gas-phase reaction Ir(iPr-amd)(cod) + H2 → IrH(cod) + HiPr-amd, cod: 1,5-cyclooctadiene, iPr-amd: N,N'-diisopropylacetamidinato / ωB97M-V//PBE0-D3(BJ) (remark: not checked against measurements) / ΔH_rxn at 298 K 168.5 kJ mol⁻¹ / reaction free energy at 298 K and 1 bar 139 kJ mol⁻¹ / reaction free energy at 500 K and 1 bar 118 kJ mol⁻¹ / reaction free energy at 700 K and 1 bar 97 kJ mol⁻¹
gas-phase reaction ZnCl(NHtBu) → ZnCl(NH2) + Me2C=CH2 / ωB97M(2)//PBE0-D3(BJ) (remark: not checked against measurements) / ΔH_rxn at 298 K 67.7 kJ mol⁻¹
gas-phase reaction Al(CH3CH(CH2)CH3)2(Me-amd) → Al(CH3CH(CH2)CH3)(Me-amd)(CH3) + CH3CHCH2, Me-amd: N,N'-dimethylacetamidinate / optB88-vdW//PBE0-D3(BJ) (remark: the same calculation in ωB97M-V missed its lab check) / Δ_rH(298 K) 74.2 kJ mol⁻¹
vapor-phase conversion of Ni(CH2CHCH2)2 and Al(CH3)3 into Ni(CH2CHCH2)(CH3) and Al(CH2CHCH2)(CH3)2 by exchange of ligands / PBE0-D3(BJ)//ωB97X-D3(BJ) (remark: not checked against measurements) / Δ_rH(298 K) 137.4 kJ mol⁻¹
the gas-phase reaction Sc(MeCp)3 → Sc(MeCp)2 + MeCp / RPBE//PBE0-D3(BJ) (remark: not checked against measurements) / Δ_rH(298 K) 196.6 kJ mol⁻¹
gas-phase reaction Hf(CH3O)3Cp + Si(O)(OSiH3)2 → Hf(OSi(OCH3)(OSiH3)2)(CH3O)2Cp, second reactant: a molecular model of a silanone, which is an Si=O; surface modeled: silica / PBE0-D3(BJ)//ωB97X-D3(BJ) (remark: not checked against measurements) / Δ_rH(298 K) -339.2 kJ mol⁻¹
vapor-phase conversion of MoO2I2 and AlH3 into MoH(O)2I and AlH2I by exchange of ligands / CCSD(T)//ωB97X-D3(BJ) (remark: not checked against measurements) / Δ_rH(298 K) -12.4 kJ mol⁻¹
gas-phase reaction H2O + cyclo[NHSiH2NHSiH2] → NH2SiH2NHSiH2OH, second reactant: a molecular model of a silazane ring of two Si; surface modeled: silicon nitride / PBE0-D3(BJ)//ωB97X-D3(BJ) (remark: not checked against measurements; a structure keeps a stray imaginary mode) / Δ_rH(298 K) -131.8 kJ mol⁻¹
gas-phase reaction MoBr5 + SiH4 → MoHBr4 + SiH3Br / PBE0-D3(BJ) (remark: not checked against measurements) / ΔH_rxn at 298 K -22.2 kJ mol⁻¹ / entropy of reaction at 298 K and 1 bar 20 J/(mol K)
the gas-phase reaction Pt(MeCp)(CH3)3 → Pt(MeCp)(CH3) + C2H6 / rev-vdW-DF2//PBE0-D3(BJ) (remark: not checked against measurements; a ground state's spin is unsure) / Δ_rH(298 K) 83.0 kJ mol⁻¹
gas-phase reaction cyclo[CH(CH(CH3)2)CH2CH2CH(CH3)CH2CH2] → cyclo[CH(CH3)CH2CH2CH(CHCH3)CH2CH2] + CH3 / rev-vdW-DF2//PBE0-D3(BJ) (remark: not checked against measurements) / Δ_rH(298 K) 347.6 kJ mol⁻¹
gas-phase oxidative addition RhCp + H2O → RhHCp(OH) / ωB97M-V//ωB97X-D3(BJ) (remark: this method missed its lab check on transition metals' reaction enthalpies) / Δ_rH(298 K) -86.5 kJ mol⁻¹ / Gibbs free energy of reaction at 100 °C and 1 bar -29.5 kJ mol⁻¹ / Gibbs free energy of reaction at 200 °C and 1 bar -13.9 kJ mol⁻¹ / Gibbs free energy of reaction at 300 °C and 1 bar 1.7 kJ mol⁻¹ / Gibbs free energy of reaction at 400 °C and 1 bar 17.1 kJ mol⁻¹
gas-phase reaction Ir(acac)3 + H2 → IrH(acac)2 + Hacac, acac: acetylacetonato / ωB97M(2)//PBE0-D3(BJ) (remark: not checked against measurements) / ΔH_rxn at 298 K 90.8 kJ mol⁻¹
gas-phase reaction Y(EtCp)3 + H2O → Y(EtCp)2(OH) + EtCpH / r2SCAN-D4//PBE0-D3(BJ) (remark: not checked against measurements) / ΔH_rxn at 298 K 9.1 kJ mol⁻¹
gas-phase reaction Lu(NEt2)3 → LuH(NEt2)2 + EtN=CHMe / r2SCAN-D4//PBE0-D3(BJ) (remark: not checked against measurements) / ΔH_rxn at 298 K 181.2 kJ mol⁻¹
gas-phase reaction LaBr3 + NH3 → LaBr2(NH2) + HBr / r2SCAN-D4//PBE0-D3(BJ) (remark: not checked against measurements) / ΔH_rxn at 298 K 121.7 kJ mol⁻¹
the gas-phase reaction SiEt4 → SiHEt3 + C2H4 / ωB97M-V//PBE0-D3(BJ) (remark: not checked against measurements) / ΔH_rxn at 298 K 131.0 kJ mol⁻¹ / reaction free energy at 298 K and 1 bar 81 kJ mol⁻¹ / reaction free energy at 500 K and 1 bar 45 kJ mol⁻¹ / reaction free energy at 700 K and 1 bar 11 kJ mol⁻¹
gas-phase reaction Al(EtCp)(CH3)2 → Al(cyclo[C(CH2CH2)CHCHCHCH])(CH3) + CH4 / rev-vdW-DF2//PBE0-D3(BJ) (remark: not checked against measurements) / Δ_rH(298 K) 52.2 kJ mol⁻¹
Si2H6 oxidative addition at the iridium center of Ir(acac)(CO)2 yielding Ir(SiH3)2(acac)(CO)2 in the gas phase, acac: acetylacetonate / PBE0-D3(BJ)//ωB97X-D3(BJ) (remark: the same calculation in ωB97M-V missed its lab check on transition metals' reaction enthalpies) / Δ_rH(298 K) -61.7 kJ mol⁻¹
gas-phase reaction Al(CH3)2Cp → Al(CH3)Cp + CH3 / ωB97M-V//PBE0-D3(BJ) (remark: not checked against measurements) / Δ_rH(298 K) 333.5 kJ mol⁻¹
SiHCl3 + HN(CH3)2 → SiHCl2N(CH3)2 + HCl (gas-phase protonolysis) / PW6B95-D3(BJ)//ωB97X-D3(BJ) / Δ_rH(298 K) 16.7 kJ mol⁻¹
gas-phase reaction AlH(CH3)2 → Al(CH3)2 + H / CCSD(T)//PBE0-D3(BJ) (remark: not checked against measurements) / Δ_rH(298 K) 357.3 kJ mol⁻¹
gas-phase reaction ZnH(OSiMe3) → Zn + SiMe3(OH) / ωB97M(2)//PBE0-D3(BJ) (remark: not checked against measurements) / ΔH_rxn at 298 K 56.6 kJ mol⁻¹
gas-phase reaction CH3C(CH3)O → CH3C(CH2)O + H / r2SCAN+rVV10//PBE0-D3(BJ) (remark: not checked against measurements) / Δ_rH(298 K) 380.4 kJ mol⁻¹